At the r²SCAN+rVV10 level, RbTi2OTe2 (space group P4/mmm) (no spin) shows a formation energy of -1.68 eV/atom.

According to DFT (PBE), rhenium dioxide (ReO2) (space group Fm-3m, no. 225) has a modulus of rigidity of 136 GPa and a Young modulus of 356 GPa.